CH3 on α-cristobalite SiO2(101) with 4.9 single silanols per nm², 0.61 intact molecules per nm²; r²SCAN+rVV10; shortest nonbonded distance from adsorbate C to surface H 2.20 Å; largest change in C-H bond length on adsorption 0.003 Å
CH4 adsorbed on 4H-SiC(0001), with one OH on each top Si atom, coverage 1.02 per nm², intact; r²SCAN+rVV10 (remark: an idealized termination); shortest nonbonded distance from adsorbate C to surface H 2.62 Å; largest change in C-H bond length on adsorption 0.002 Å
pyridine adsorbed on Si(111), with one H on each top Si atom, coverage 0.87 per nm², intact; r²SCAN+rVV10; shortest nonbonded distance from adsorbate C to surface H 2.77 Å
CoCp2 adsorbed on β-Si3N4(0001) with 6.0 OH and 6.0 NH per nm², 0.67 intact molecules per nm²; r²SCAN+rVV10 (remark: the surface is metastable, as it has a lower form); shortest nonbonded distance from adsorbate C to surface H 2.10 Å; largest change in Co-C bond length on adsorption -0.056 Å; largest change in C-C bond length on adsorption 0.026 Å